{"compound": "tetragonal SnGa2MgN4", "space_group": "I-42m, tetragonal", "method": "r2SCAN meta-GGA", "mass per unit volume [g/cm³]": 5.58, "E_hull (compound itself excluded from the hull) [meV atom⁻¹]": 43, "cohesive energy [eV atom⁻¹]": 4.24}
{"compound": "rhombohedral Fe9Ta2Tm", "space_group": "R-3m, rhombohedral", "method": "r2SCAN meta-GGA", "mass per unit volume [g/cm³]": 10.43, "E_hull (compound itself excluded from the hull) [meV atom⁻¹]": 5, "DOS(EF) [per eV per atom]": 0.48}
{"compound": "triclinic MoScO4", "space_group": "P-1, triclinic", "method": "r2SCAN meta-GGA", "mass per unit volume [g/cm³]": 4.95, "E_hull (compound itself excluded from the hull) [meV atom⁻¹]": 51, "cohesive energy [eV atom⁻¹]": 6.31}
{"compound": "changchengite (IrBiS)", "method": "r2SCAN meta-GGA", "mass per unit volume [g/cm³]": 12.15, "E_hull (compound itself excluded from the hull) [meV atom⁻¹]": -29, "cohesive energy [eV atom⁻¹]": 4.44, "measured": "density = 12.41 g/cm³ (pyrite type, 298 K, ordered, X-ray density)"}
{"compound": "cubic FeMn2Si", "space_group": "F-43m, cubic", "method": "r2SCAN meta-GGA", "mass per unit volume [g/cm³]": 7.13, "E_hull (compound itself excluded from the hull) [meV atom⁻¹]": 53, "cohesive energy [eV atom⁻¹]": 4.17, "DOS(EF) [per eV per atom]": 0.39}
{"compound": "Ca2CrWO6", "space_group": "P-1", "method": "r2SCAN+U", "mass per unit volume [g/cm³]": 5.98, "E_hull (compound itself excluded from the hull) [meV atom⁻¹]": 43}
{"compound": "orthorhombic BiAsSe3", "space_group": "Pnma, orthorhombic", "method": "r2SCAN+D4", "mass per unit volume [g/cm³]": 6.35, "E_hull (compound itself excluded from the hull) [meV atom⁻¹]": 36}
{"compound": "monoclinic Pt3Rh7", "space_group": "C2/m, monoclinic", "method": "r2SCAN meta-GGA", "mass per unit volume [g/cm³]": 15.28, "E_hull (compound itself excluded from the hull) [meV atom⁻¹]": 4, "cohesive energy [eV atom⁻¹]": 5.51, "DOS(EF) [per eV per atom]": 1.51}
{"compound": "HfZr2C3", "space_group": "P-3m1", "method": "DFT-LDA", "mass per unit volume [g/cm³]": 8.92, "E_hull (compound itself excluded from the hull) [meV atom⁻¹]": 1, "DOS(EF) [per eV per atom]": 0.14}
{"compound": "cubic Rh2CoO4", "space_group": "Fd-3m, cubic", "method": "r2SCAN meta-GGA", "mass per unit volume [g/cm³]": 7.10, "E_hull (compound itself excluded from the hull) [meV atom⁻¹]": 10, "cohesive energy [eV atom⁻¹]": 4.84}
{"compound": "orthorhombic NbAcO4", "space_group": "Cmc21, orthorhombic", "method": "r2SCAN meta-GGA", "mass per unit volume [g/cm³]": 7.47, "E_hull (compound itself excluded from the hull) [meV atom⁻¹]": 16, "cohesive energy [eV atom⁻¹]": 6.94}
{"compound": "murdochite-type MnNi6O8", "method": "DFT (PBEsol)", "mass per unit volume [g/cm³]": 6.45, "E_hull (compound itself excluded from the hull) [meV atom⁻¹]": 185}